Simulation summary

[SevenNet-0 (machine-learned potential)] YScInN3 [P3m1], neutral Y vacancy, pure-element reservoirs, 24-atom supercell: ΔE_f = 5.88 eV
[r2SCAN] ordered GeS0.5Te0.5 [Cm], neutral S vacancy, pure-element reservoirs, 36-atom supercell (remark: doubtful: it includes the strain energy of another functional's geometry): ΔE_f = 2.03 eV
[PBEsol] CaHfAg2Sn4 [P4/mmm], neutral Ca on the Sn site, pure-element reservoirs, 32-atom supercell: ΔE_f = -0.28 eV
[r2SCAN] Al3N2P [P3m1], neutral Al vacancy (site 3 of 6), pure-element reservoirs, 36-atom supercell: ΔE_f = 5.46 eV
[MACE-MPA-0 (machine-learned potential)] MnAu2 [I4/mmm], neutral Mn vacancy, Mn-rich limit, 27-atom supercell: ΔE_f = 1.06 eV
[r2SCAN] ordered Si2.5Ge0.5C2 [Cm], neutral Si vacancy (site 3 of 5), pure-element reservoirs, 30-atom supercell: ΔE_f = 4.67 eV
[PBE] Li2HfWO6 [R3], neutral W-on-Li antisite (3-fold site), 40-atom cell, from the pure elements: ΔE_f = 4.54 eV
[r2SCAN] wurtzite indium nitride [P63mc], neutral interstitial In, In-rich limit, 36-atom supercell: ΔE_f = 6.27 eV